Calculated properties

We ran harmonic transition-state theory on r2SCAN+rVV10//rev-vdW-DF2 on CH3Cl(ads) → CH3(ads) + Cl(ads) on the Mo(111) surface (remark: the same calculation in rev-vdW-DF2 missed its lab check on barriers) and found that its lg(k_fwd/s⁻¹) at 200 °C is 10.3, its lg(k_fwd/s⁻¹) at 300 °C is 10.6, its lg(k_fwd/s⁻¹) at 400 °C is 10.8, its log10 of the reverse rate constant in s⁻¹ at 300 °C, per site at unit coverages is -12.6 and its log10 of the fraction of gas-phase collisions with the surface that lead to reaction at 300 °C is 0.0.